DFT results

When Br3 Ce1 Cl1 (space group Imma, #74) is calculated with r2SCAN+rVV10, the b-axis hole effective mass is 1.4 m0, the hole effective mass along a is 1.5 m0 and the hole effective mass along [001] is 1.6 m0.

We ran r2SCAN meta-GGA on La1 Nb2 O7 Rb2 (space group Cmcm, #63) and found that its modulus of the lanthanum nuclear quadrupole coupling e²Qq/h is 35.5 MHz, its highest pure quadrupole resonance frequency of lanthanum is 7.56 MHz, its EFG V_zz (Nb) is -4.02 ×10²¹ V/m², its electric field gradient asymmetry η at the niobium nucleus is 0.19, its modulus of the niobium nuclear quadrupole coupling e²Qq/h is 31.1 MHz and its highest pure quadrupole resonance frequency of niobium is 5.16 MHz.

When LuRh2 Laves phase is calculated with r2SCAN meta-GGA, the bare conduction-electron plasma energy E_p is 3.84 eV, the lowest plasmon energy ħω_pl is 10.11 eV, the plasmonic quality factor −ε_1/ε_2 at 633 nm is 0.52, the total solar absorptance of an opaque surface is 33 %, the light transmittance τ_v of a 10 nm layer is 19 % and the interband ε_2 averaged over 800–2500 nm is 61.

When Na4SnCl6 (space group Cmcm) is calculated with r2SCAN meta-GGA, the atomic volume is 23.5 Å^3/atom.

When cobalt ultraphosphate (space group P21/c, #14) is calculated with r2SCAN+U, the mean Co Bader volume is 9.1 Å3, the mean P Bader volume is 2.9 Å3 and the mean O Bader volume is 16.4 Å3.

When Bi1 Ca1 F6 Li1 (space group P-31c, #163) is calculated with r2SCAN shifted to the HSE06 gap + spin-orbit coupling, the RI at 589 nm (polarization ⊥ c) is 1.63 and the c-axis refractive index at 589 nm is 1.62.

When Cu4 Mg1 Pd15 (space group P4/mmm, #123) is calculated with r2SCAN meta-GGA, the mean Mg Bader volume is 5.3 Å3, the mean Pd Bader volume is 15.8 Å3 and the mean Cu Bader volume is 11.2 Å3.

When Ni9 Sn1 Ti2 (space group P4/mmm, #123) is calculated with r2SCAN meta-GGA, the 3d-projected electron count per Ti site in the occupied bands is 2.9, the centroid of the occupied Ti 3d PDOS (E_F = 0) is -2.83 eV, the 3d-projected electron count per Ni site in the occupied bands is 8.9, the centroid of the occupied Ni 3d PDOS (E_F = 0) is -2.11 eV, the 5s-projected electron count per Sn site in the occupied bands is 1.5 and the centroid of the occupied Sn 5s PDOS (E_F = 0) is -8.76 eV.

We ran r2SCAN meta-GGA on Ag2 Ir1 Na3 O6 (space group C2/m, #12) and found that its total magnetic moment per atom is 0.00 Bohr magnetons per atom.

When CuGeAs2 (space group I-42d) is calculated with r2SCAN meta-GGA, the interband ε_2 at 0.5 eV is 22, the interband ε_2 at 0.75 eV is 19, the interband ε_2 at 1 eV is 17, the interband ε_2 at 1.25 eV is 12, the interband ε_2 at 1.5 eV is 8.5 and the interband ε_2 at 2 eV is 6.3.

When Rb1 S3 Tl1 (space group P21, #4) is calculated with HSE06 hybrid DFT, the computed min. direct gap is 1.93 eV, the computed fundamental gap including spin–orbit effects is 1.80 eV and the computed minimum vertical band gap in the presence of SOC is 1.91 eV.

We ran HSE06 hybrid DFT on F2 O1 Pu1 (space group C2/c, #15) and found that its computed band gap E_g is 2.77 eV.

We ran r2SCAN meta-GGA on La6 N1 Sn2 (space group Fm-3m, #225) and found that its density of states at the Fermi level with spin-orbit coupling is 0.86 per eV per atom.

We ran r2SCAN meta-GGA on tricopper arsenide (space group Pm-3m, #221) and found that its EFG V_zz (Cu) is -1.56 ×10²¹ V/m², its electric field gradient asymmetry η at the copper nucleus is 0.00, its modulus of the copper nuclear quadrupole coupling e²Qq/h is 8.32 MHz, its highest pure quadrupole resonance frequency of copper is 4.16 MHz and its EFG V_zz (As) is 0.00 ×10²¹ V/m².

When Hf3 Ni5 (space group Cmcm, #63) is calculated with r2SCAN meta-GGA, the resistivity–mean free path product along the worst axis is 26.3 ×10⁻¹⁶ Ω m².

We ran r2SCAN meta-GGA on La2Rh4PtB4 (space group Fmmm) and found that its interband ε_2 at 3 eV is 11 and its interband ε_2 at 5 eV is 9.5.